Simulation summary

alpha-B in R-3m; r²SCAN; mean electronic permittivity: 9.00; mean static permittivity: 9.2; mean polar phonon: 95 meV; mean phonon: 88 meV; vs lab value: B (beta-rhombohedral, R-3m): electronic permittivity = 8.4 (polycrystal, short-wavelength side of the 21 um absorption band); B (β-rhombohedral, R-3m): static permittivity = 10.6